Simulation summary

We ran hybrid DFT (HSE06) on interstitial Ru in BiSbTe3 in P2/m (an ordered alloy) and found that its shortest Ru–Te separation, defect charge +2 is 2.70 Å, its shortest Ru–Sb separation, defect charge +1 is 2.72 Å, its shortest Ru–Sb separation, defect charge 0 is 2.62 Å and its shortest Ru–Sb separation, defect charge -2 is 2.46 Å. We ran DD-RSH-CAM on ruthenium substituting for magnesium in ordered Mg₀.₇₅Cd₀.₂₅Te in #215 (ordered alloy) and found that its shortest Ru–Te separation, defect charge +2 is 2.52 Å, its distance of the Ru atom from the lattice site, charge +2 is 0.02 Å, its shortest Ru–Te separation, defect charge +1 is 2.71 Å, its distance of the Ru atom from the lattice site, charge +1 is 0.00 Å, its shortest Ru–Te separation, defect charge 0 is 2.78 Å and its distance of the Ru atom from the lattice site, charge 0 is 0.00 Å.